Crystal  Space group  Functional  Result
NaW2O5(AsO4)  P212121  DFT-r2SCAN  volume 13.6 Å³/atom
YGa₂Ge  P4/mmm  DFT-r2SCAN  permittivity at 633 nm (ε1) -13; permittivity at 633 nm (ε2) 24
Ge2IrTe2Se2  C2/m  r2SCAN+rVV10  interband ε2 (3 eV) 11; interband ε2 (5 eV) 12
In3Sn4  I4/mmm  DFT-r2SCAN  colour CIELAB (L*) 95; colour CIELAB (a*) 0.00; colour CIELAB (b*) -1; colour CIELAB (C*) 1